- EuZnSbF, film with its surfaces parallel to the (100) planes, approximately 8 Å thick: GGA-PBEsol conduction band minimum below the vacuum level 2.84 eV
- Co₂P₂O₇ (space group #14), (010) surface, 14.5 Å thick film: MS-PBEl (remark: not the ground state) conduction band minimum below the vacuum level 4.52 eV